Simulation summary

Q: What does harmonic transition-state theory on RPBE//rev-vdW-DF2 give for the reaction Ir(EtCp)(chd)* → Ir(EtCp)* + chd* on Ir(111) (chd: 1,3-cyclohexadiene) (remark: the path may rise further; only an estimate, as no saddle converged; the reactant is unbound in this method, so this means little)?
A: The log10 of the forward rate constant in s⁻¹ (200 °C) is 4.4, the log10 of the forward rate constant in s⁻¹ (300 °C) is 5.9 and the log10 of the forward rate constant in s⁻¹ (400 °C) is 7.0.

Q: What does harmonic transition-state theory on optB88-vdW//rev-vdW-DF2 give for the reaction Ru(EtCp)(dmpd)* → Ru(EtCp)* + dmpd* on Ru(0001) precovered with 0.6 (EtCp) per nm² (1.59 nm² cell, dmpd: 2,4-dimethylpentadienyl) (remark: the same calculation in rev-vdW-DF2 missed its lab check on clean surfaces' barriers; only an estimate, as no saddle converged; may be too fast, as any rise to the separated fragments isn't counted)?
A: The log10 of the forward rate constant in s⁻¹ (200 °C) is 6.4, the log10 of the forward rate constant in s⁻¹ (300 °C) is 7.9 and the log10 of the forward rate constant in s⁻¹ (400 °C) is 9.0.